First-principles data

Crystal; Space group; System; Functional; Remark; Result
amorphous multicomponent oxide with In, Ga and Zn cations in a mole ratio of 3:1:1; -; "O atom (bonded to 4 In; 2.73 Å from the defect) at interstitial H (charge +1; as a hydroxyl; nearest metals Ga at 2.4 Å, In at 2.6 Å, In at 2.7 Å, Zn at 2.8 Å and In at 3.0 Å)"; HSE06 on r2SCAN geometries; "such values missed their lab check; a learned potential made the glass; the sign means little, as η is near 1"; ¹⁷O quadrupole coupling constant (C_Q) 2.16 MHz
O vacancy in the interfacial region of orthorhombic Hf0.5Zr0.5O2(100) on amorphous Al2O3; -; distance to interface 1 = 4.2 Å, in a-Al2O3, Al coordination number 3; HSE06 hybrid DFT; "one site in one model; this method missed its lab check"; isotropic hyperfine coupling constant A_iso of the 27Al nucleus with the most spin density, charge state +1 811.8 MHz
Rh(PF3)2* dissociation into Rh(PF3)* and PF3* on Rh(100); -; -; harmonic transition-state theory on rev-vdW-DF2; "this method missed its lab check on barriers; a ligand is bound by another atom than usual; an earlier saddle may be higher"; "lg(k_fwd/s⁻¹) at 200 °C 11.4; lg(k_fwd/s⁻¹) at 300 °C 11.6; lg(k_fwd/s⁻¹) at 400 °C 11.7; log10 of the backward rate constant in site⁻¹ s⁻¹ at 300 °C and unit coverages 10.5"
slab model of the orthorhombic Pca21 ZrO2 (111) surface (free-standing, 6 cation layers); -; Ps ∥ c, OH⁻-covered positive face and H⁺-covered negative face (1 each), 1 Sr on Zr and 1 V_O per 46 Å² cell, dopants in the surface cation layer under the H⁺; one-shot HSE06 on r2SCAN+rVV10 orbitals and geometries; "not checked against measurements; includes a lasting rearrangement of the host; sensitive to the arrangement of H; the k-mesh can miss a band edge"; "ionization energy (IE) of the surface toward which the polarization points 7.29 eV; ionization potential of the negatively polarized surface 6.06 eV; electron affinity χ of the positively poled surface 2.12 eV; electron affinity (negative polarization face) 0.90 eV; calculated electronic band gap (counting any surface states) 5.16 eV"
Si3N4; -; recoiling N atom, β-Si3N4 structure, on a threefold axis, bonded to 3 Si, 182-atom cell at 0 K, kicked along [-0.96 1 -0.04 0.97], 15° from pointing at a bonded neighbour, on a line that passes 0.5 Å from the Si atom 1.7 Å ahead, one trajectory after a recoil of 42.8 eV; r2SCAN molecular dynamics; -; "recoil atom displacement after 2.32 fs 0.54 angstrom; recoil atom displacement after 3.77 fs 0.80 angstrom; recoil atom displacement after 5.58 fs 0.93 angstrom; recoil atom displacement after 7.89 fs 0.98 angstrom; recoil atom displacement after 12.16 fs 1.19 angstrom; recoil atom displacement after 17.73 fs 1.57 angstrom"
interstitial O in loosely packed, low-density amorphous InGaZnO4 (5.24 g/cm³); -; at a site where it rests at charge 0 as a peroxide ion, with O bonded to Ga at 1.93 Å, Zn at 2.25 Å, In at 2.48 Å, and O bonded to Zn at 2.11 Å, In at 2.15 Å, Zn at 2.38 Å, Fermi level at the conduction band minimum, against ½O2; HSE06 hybrid DFT; "a learned potential made the glass; not checked against measurements, and a related check on crystals missed; one site in one model; includes a lasting rearrangement of the glass"; formation energy at charge -2 -1.83 eV
BiSbTe3; P2/m; substitutional Mo impurity at the Sb site (MoSb), ordered phase of the alloy; r2SCAN+rVV10; -; "minimum Mo–Te interatomic distance in charge state 0 2.85 angstrom; displacement of Mo from the lattice site in charge state 0 0.19 angstrom"
O interstitial defect in the vicinity of the orthorhombic HfO2(100)/a-SiO2 interface; -; 0.5 Å into amorphous SiO2 from interface 1, bonded to 1 Hf + 1 O at charge +1 and to 1 Hf + 1 Si at charge -2; HSE06 hybrid DFT; "one site in one model; a metastable level; this method missed its lab check"; "defect level (0/-1) above EV of a-SiO2 3.03 eV; energy from the 0/-1 transition level up to the amorphous SiO2 CBM 4.45 eV; position of the -1/-2 level above the valence-band top of orthorhombic HfO2 1.54 eV; (-1/-2) thermodynamic charge transition level referenced to the conduction-band minimum of orthorhombic HfO2, positive downward 4.49 eV; defect level (-1/-2) above EV of a-SiO2 2.09 eV; energy from the -1/-2 transition level up to the amorphous SiO2 CBM 5.38 eV"
MoOCl4* + H* → MoOCl3* + HCl* at the Si-terminated (110) facet of Mo3Si with 14.8 H per nm² already preadsorbed; -; supercell area of 1.35 nm²; rev-vdW-DF2; "the barrier may be too high, as the path starts above the reactants' lowest state; the layer rearranges into a higher form than its reference, and a lower one may exist; the barrier may be too low, as DFT didn't follow the whole path"; "d(Mo–Cl) at the transition state for the bond being cleaved 3.10 angstrom; Cl···H distance in the TS geometry (bond making) 1.46 angstrom; rigid-slab imaginary frequency at the first-order saddle point, given as a positive number 129 cm-1; net charge on the adsorbate at the saddle point (Bader partitioning) -1.10 e; zero-point energy contribution to the forward activation barrier -0.09 eV"
alpha-Al2O3; R-3c; Ru in an interstitial position (Ru_i), charge 0, spin 1, about S6 symmetry, nucleus: Al with 6 O at 1.84 to 1.98 Å, 3.69 Å from the atom with the most spin, mean of 6 alike; PBEsol on HSE06 geometries; the ground state is unsure; "²⁷Al CQ -5.10 MHz; Voronoi spin population of the atom 0.003 electrons"
H-passivated Si(100)-2×1 surface made up of H–Si–Si–H dimers; -; "band of the antisymmetric N-C stretch of CH3 bonded to N (mixed with the rock of CH3 bonded to N; one mode per cell) at the reacting site after the step Si-H* + Mo(NtBu)2(NMe2)2 → Si-Mo(NtBu)2(NMe2)* + HNMe2, 1.2 nm² surface cell"; rev-vdW-DF2; the product may have lower forms; ⟨d⟩ of the stretching bonds 1.460 angstrom
MoP; P-6m2; unsupported (11-20) film with a thickness of 0.65 nm, made, slab of 4 atomic layers, ordered N adlayer (5.6 atoms/nm²) on the top surface, 300 K, transport along [0001]; RPBE on rescaled r2SCAN geometries; "not checked against measurements; functionals differ widely on its moments"; "width-normalized ballistic conductance at ΔEF = -0.2 eV 4.46 G₀/nm; width-normalized ballistic conductance at ΔEF = -0.1 eV 5.01 G₀/nm; width-normalized ballistic conductance at ΔEF = +0.1 eV 5.08 G₀/nm; width-normalized ballistic conductance at ΔEF = +0.2 eV 4.65 G₀/nm"
InP; F-43m; recoiling In atom, bonded to 4 P, 144-atom cell at 0 K, kicked along [-1 -0.72 0.65], 11° from pointing at a bonded neighbour, on a line that passes 0.5 Å from the P atom 2.5 Å ahead, one trajectory after a recoil of 17.2 eV; HSE06 on r2SCAN geometries; not checked against measurements; total formation energy of the relaxed residual defects 6.10 eV
amorphous multicomponent oxide with In, Ga and Zn cations in a mole ratio of 1:4:1; -; "Zn atom (bonded to 4 O; 3.22 Å from the defect) at interstitial H (charge -1; as a hydroxyl; nearest metals Zn at 2.7 Å, In at 2.7 Å, In at 3.1 Å, Zn at 3.2 Å and Ga at 3.3 Å)"; LAK on r2SCAN geometries; "such values missed their lab check; a learned potential made the glass; metals trap two of the electrons, and in HSE06 such forms are almost never as stable as charge +1"; ⁶⁷Zn NMR quadrupolar coupling parameter C_Q 17.7 MHz
F atom adsorbed on the mixed Al/Rh-terminated RhAl(110) surface with 9.9 F/nm² preadsorbed; -; supercell area of 1.01 nm²; r2SCAN+rVV10//rev-vdW-DF2; "the same calculation in rev-vdW-DF2 missed its lab check on clean surfaces; the surface itself rearranges; the layer rearranges into a lower form than its reference; the layer has a lower arrangement that the search missed; the search may have missed a lower arrangement of the layer; may include a further rebuilding of the surface"; "Ead (negative = bound) -5.00 eV; coverage-induced change in adsorption energy from the clean surface (positive if weaker) -0.45 eV"
H-doped Al Σ5 (210)[001] symmetric tilt grain boundary (fcc); -; solute coverage of one atom per 0.89 nm²; r2SCAN meta-GGA; this method missed its lab check; impurity segregation energy at the preferred site with respect to an interstitial position in bulk Al (negative = exothermic) -0.36 eV
amorphous Ga-Zn-O with Ga:Zn = 5:1; -; "O atom (bonded to 3 Ga; 2.97 Å from the defect) at an O vacancy (charge 0; the missing O was bonded to 2 Ga and 1 Zn; nearest metals Ga at 1.4 Å, Ga at 1.6 Å, Zn at 2.3 Å, Ga at 2.8 Å and Ga at 3.2 Å)"; HSE06 on r2SCAN geometries; "such values missed their lab check; a learned potential made the glass"; ¹⁷O quadrupole coupling constant (C_Q) 5.18 MHz
Zn2SiO4 in non-crystalline form; -; reaction Si-O + NH3 → Si-NH2 + H-O of one molecule with one Si-O bond, at a 1.64 Å Si–O bond taken as representative, attacked Si coordinated to 4 O, leaving O to 1 Si and 2 Zn at angles of 121° and 125° to the bond, IS with the molecule adjacent; r2SCAN+rVV10; "a learned potential made the glass; other bonds change too"; "QTAIM charge of the attacked Si center 3.22 e; Bader charge on the leaving O atom -1.49 e; net atomic charge of the molecule's N from Bader analysis -1.34 e; Bader effective charge of the H atom that undergoes transfer 0.46 e"
quartz-type GeO2; -; Si–Y defect pair (SiGe–YGe), charge state 0, total spin 1/2, approximate point group C1; r2SCAN on HSE06 geometries; a lower, rearranged state exists; "total germanium spin population -0.01 electrons; total oxygen spin population 1.02 electrons; total silicon spin population 0.00 electrons; total yttrium spin population -0.01 electrons"
bixbyite In2O3; -; Ti–O defect pair (Ti_In–O_i), charge -1, C1 symmetry, local vibrational mode: the 4th highest of 4, mostly of atoms other than the defect's O; r2SCAN meta-GGA; "its lab check passed, but had no case like this; may lie within the host's longitudinal optical band"; "harm. freq. 665 cm-1; harmonic wavenumber after ¹⁶O → ¹⁸O isotopic substitution of the defect's oxygen 661 cm-1; harmonic vibrational frequency with one ¹⁶O atom 2.48 Å from the defect's O replaced by ¹⁸O 653 cm-1"
alpha-quartz O2Si; P3221; F–S defect pair (FO–SO), lowest formation energy configuration for each q; r2SCAN meta-GGA; not checked against measurements; "relaxation volume ΔV_rel of the -1 charge state, Fermi energy at the valence band edge 19.8 Å^3; trace of the relaxation volume tensor for q = -1, EF at the CBM 4.9 Å^3; rate of change of the formation energy with equibiaxial tensile strain in (001), charge -1, Fermi level at the top of the valence band -102 meV/%; strain derivative of the defect formation energy for uniaxial stress along [100] (tensile strain positive), charge state -1, EF at the VBM, minimum over defect orientations -61 meV/%; max. dE_f/dε over orientations (uniaxial stress ∥ [100], tensile ε > 0, q = -1, EF = E_VBM) -26 meV/%"
RuO4* → RuO3* + O* over RuSi(110) in the CsCl structure type, Ru/Si-terminated, carrying 4.1 N(CH3)2/nm²; -; supercell area of 0.97 nm²; harmonic transition-state theory on RPBE//rev-vdW-DF2; "the surface itself rearranges; the layer rearranges into a higher form than its reference, and a lower one may exist; only an estimate, as no saddle converged; may be too fast, as any rise to the separated fragments isn't counted"; log10 of the reactive sticking coefficient at 300 °C, neglecting site blocking by the layer -0.1
Si0.5Ge0.5(100) decorated with OH on each dimer's Si atom and H on its Ge atom, zigzag along the row; -; "band of the symmetric Si-C stretch of CH3 bonded to Si (mixed with the symmetric Si-O stretch of O bonded to two Si; the higher in wavenumber of 2 such; one mode per cell) at the reacting site after the step O-H* + SiMe3(NMe2) → O-SiMe3* + HNMe2, 1.2 nm² surface cell"; DFT (PBEsol); "not checked against measurements; one random arrangement of the alloy; the product may have lower forms; rough, from few k-points"; in-plane infrared intensity Ix + Iy per cell 27 km/mol
gaseous ScH(NEtMe)2; -; name: bis(ethylmethylamido)hydridoscandium; ωB97M-V without VV10//ωB97X-D3(BJ); -; μ 1.91 D
gaseous TeH; -; name: tellurium monohydride; binary-encounter-Bethe (BEB) theory on Hartree-Fock orbitals with an ωB97M-V threshold; this method missed its lab check; total electron ionization (EI) cross-section maximum 5.90 Å²
surface reaction Pt(CH3)2(CO)2* + H* ⟶ Pt(CH3)(CO)2* + CH4* on the Pt(111) slab; -; -; optB88-vdW//rev-vdW-DF2; "this method puts whole depositions too far uphill; a ligand is bound by another atom than usual"; reaction energy with each species adsorbed separately -0.16 eV
gas-phase dissociative electron attachment e⁻ + Mo(acac)3 → Mo(acac)2⁻ (rearranged) + acac; -; acac: acetylacetonato; PBE0-D3(BJ)//ωB97X-D3(BJ); "not checked against measurements; a ground state's spin is unsure"; thermochemical reaction threshold ΔE(0 K) 3.40 eV
clean GaN(10-10); -; ordered monolayer of the carboxylic acid C12H24O3 (R-COOH → RCOO* + H*, R = 11-hydroxyundecyl, H* on a surface anion), 4.06 molecules per square nanometre, with 2 in the computational cell; rev-vdW-DF2; not checked against measurements; "grafting energy per molecule from the vapour onto the ungrafted surface (favourable when negative) -3.98 eV; SAM formation energy per area vs the unfunctionalized surface and gas-phase precursor (favorable when negative) -16.1 eV/nm²"
the reaction CH4* → CH3* + H* on Al-terminated γ-TiAl(110) precovered with 4.4 Al(CH3) per nm²; -; 1.37 nm² cell; rev-vdW-DF2; -; "d(C–H) at the transition state for the bond being cleaved 1.53 angstrom; rigid-slab imaginary frequency at the first-order saddle point, given as a positive number 1221 cm-1; net charge on the adsorbate at the saddle point (Bader partitioning) -0.93 e; zero-point energy contribution to the forward activation barrier -0.16 eV"
monoclinic Ga2O3; -; substitutional Se impurity at the O site (SeO), on O bonded to 3 Ga at 1.91 Å on average, magnetization 0 μB per cell at charge +2 and 1 μB per cell at charge +1; HISS; "a lower electronic state was found; one charge is never the lowest (negative U); one vibration describes it poorly; such barriers missed their lab check, and real ones can be far lower"; electron capture barrier from Marcus theory (initial charge state +2) 0.00 eV
4H-CSi; P63mc; Mg–F defect pair (Mg_Si–F_i), at the k site of Si, total magnetic moment 1 μ_B for q = 0 and 0 μ_B for q = -1; HISS; this method missed its lab check; "acceptor ionization energy (0/1-) 1.40 eV; (0/1-) charge transition level below the CBM 2.28 eV"
1L MoS2; -; etch step O3(g) → O (on 1 S) + O2 (near the surface, with no covalent bond to it) (O3 breaking its O-O bond), 1.40 nm² supercell; transition-state theory on HSE06-D3(BJ)//r2SCAN+rVV10; "not checked against measurements; a spin crossing wasn't calculated"; "log10 of the rate per empty site in s⁻¹ for gas-phase reactant at 1 Torr crossing the barrier at 25 °C -9.6; log10 of the rate per empty site in s⁻¹ for gas-phase reactant at 1 Torr crossing the barrier at 250 °C -4.2; log10 of the rate per empty site in s⁻¹ for gas-phase reactant at 1 Torr crossing the barrier at 600 °C -1.1"